Computed values

Task: estimate the r2SCAN+rVV10 result for regular La-O bond near the a-La2O3/a-SiO2 interface (0.1 Å into the amorphous SiO2 from interface 1, total charge 0, reaction: La-O + H2O → La-OH + H-O) (remark: one path at one site in one model; the bonds that change differ from those named; an end point may not be fully relaxed; not checked against measurements).
Answer: energy of the reaction-path starting point relative to the neutral site and H2O at infinite separation -0.94 eV, saddle-point energy relative to the neutral site and H2O at infinite separation 1.76 eV and formation energy of the final state from the neutral site and gas-phase H2O 1.60 eV

Task: estimate the r2SCAN+rVV10 result for an O vacancy near the interface of SiO2 on polar GaN surfaces (1.1 Å into the amorphous SiO2 from interface 2, the N face, (000-1), of GaN against SiO2, total charge 0, reaction: Si-Si + H2O → Si-OH + H-Si) (remark: one path at one site in one model; an end point may not be fully relaxed; not checked against measurements).
Answer: energy of the reaction-path starting point relative to the neutral site and H2O at infinite separation -0.57 eV and saddle-point energy relative to the neutral site and H2O at infinite separation 1.42 eV